Within r2SCAN, a (100) slab of PuSbTe (P4/nmm) (film 10.7 angstroms in thickness) is found to have a net magnetization of 1.61 Bohr magnetons per atom.